Simulation summary

With r2SCAN molecular dynamics, we obtain for the recoil ejection of HfF from the surface of rearranged form of amorphous HfO2 with F, then modified (O replaced by 2 F: 3.3 per nm²) (15.31 eV kick of the HfF group as a whole away from the surface along its normal, attached through 1 Hf-O and 5 Hf-F bonds, Hf 2.21 Å below the topmost atom, 1.19 nm² cell at 0 K, one trajectory, fragment = kicked atoms with any co-departing ligands, minus dropped ones) (remark: may be off, as the trajectory didn't conserve energy well; a learned potential made the glass) a height gained by the departing fragment at t = 14.71 fs of 0.56 Å, a height gained by the departing fragment at t = 27.47 fs of 1.00 Å, a height gained by the departing fragment at t = 46.53 fs of 1.57 Å, a height gained by the departing fragment at t = 65.2 fs of 2.04 Å, a height gained by the departing fragment at t = 88.45 fs of 2.55 Å and a height gained by the departing fragment at t = 114.45 fs of 3.02 Å. Calculations on the recoil ejection of SiI from the surface of Si(111), with one H on each top Si atom, then modified (H replaced by I: 7.8 per nm²) (kick along the outward normal to the group SiI as a whole, which has 3 Si-Si bonds to the surface and whose Si lies 2.45 Å below the highest atom, 1.15 nm² cell at 0 K, one trajectory after a recoil of 29.07 eV, the departing fragment being the kicked atoms with any ligands that hung on them, less any that have broken away) with r2SCAN molecular dynamics yield a height gained by the departing fragment at t = 64.35 fs of 3.55 Å, a height gained by the departing fragment at t = 74.16 fs of 4.05 Å, a height gained by the departing fragment at t = 121.66 fs of 4.53 Å and a height gained by the departing fragment at t = 137.27 fs of 5.06 Å. With r2SCAN molecular dynamics, we obtain for the recoil ejection of W from the surface of clean W(110) + 21.2 H/nm² (kick along the outward normal to the W atom, which has 10 W-W and 4 W-H bonds to the surface and lies 1.21 Å below the highest atom, 0.85 nm² cell at 0 K, one trajectory after a recoil of 10.82 eV, the departing fragment being the kicked atoms with any ligands that hung on them, less any that have broken away) a height gained by the departing fragment at t = 216.29 fs of 3.50 Å, a height gained by the departing fragment at t = 308.64 fs of 4.01 Å, a height gained by the departing fragment at t = 387.36 fs of 4.51 Å and a height gained by the departing fragment at t = 468.47 fs of 5.01 Å. With r2SCAN molecular dynamics, we obtain for the recoil ejection of AlF from the surface of fluorinated α-Al2O3(0001), with 5.1 terminal F and 5.1 bridging F per nm² (kick along the outward normal to the group AlF as a whole with ligands that it shared with its neighbours, which has 5 Al-O and 2 F-Al bonds to the surface and whose Al lies 3.24 Å below the highest atom, 1.37 nm² cell at 0 K, one trajectory after a recoil of 33.07 eV, the departing fragment being the kicked atoms with any ligands that hung on them, less any that have broken away) a height gained by the departing fragment at t = 124.87 fs of 6.53 Å and a height gained by the departing fragment at t = 152.17 fs of 7.02 Å. With r2SCAN molecular dynamics, we obtain for the recoil ejection of ZnCl from the surface of bare wurtzite ZnO(10-10) after O → 2 Cl substitution at 1.5 nm⁻² (outward-normal kick to the whole ZnCl group incl. shared ligands, 2 Zn-O, 1 Zn-Cl and 2 Cl-Zn bonds to the surface, Zn 2.85 Å below the highest atom, 1.34 nm² cell, 0 K, one trajectory, 6.541 eV recoil, departing fragment = kicked atoms plus ligands that stayed on them, minus any that broke away) a height gained by the departing fragment at t = 15.69 fs of 0.54 Å, a height gained by the departing fragment at t = 33.17 fs of 1.06 Å, a height gained by the departing fragment at t = 51.17 fs of 1.52 Å, a height gained by the departing fragment at t = 72.17 fs of 2.00 Å, a height gained by the departing fragment at t = 99.17 fs of 2.51 Å and a height gained by the departing fragment at t = 129.17 fs of 3.00 Å. Calculations on the recoil ejection of TiO from the surface of clean TiN(100) after substituting O for N at 11.2 nm⁻² (kick along the outward normal to the group TiO as a whole with ligands that it shared with its neighbours, which has 4 Ti-O and 3 O-Ti bonds to the surface and whose Ti lies 0.88 Å below the highest atom, 0.71 nm² cell at 0 K, one trajectory after a recoil of 7.328 eV, the departing fragment being the kicked atoms with any ligands that hung on them, less any that have broken away) with r2SCAN molecular dynamics yield a height gained by the departing fragment at t = 12.82 fs of 0.58 Å, a height gained by the departing fragment at t = 25.28 fs of 1.06 Å, a height gained by the departing fragment at t = 41.71 fs of 1.56 Å, a height gained by the departing fragment at t = 63.97 fs of 2.04 Å, a height gained by the departing fragment at t = 111.15 fs of 2.52 Å and a height gained by the departing fragment at t = 167.29 fs of 3.01 Å.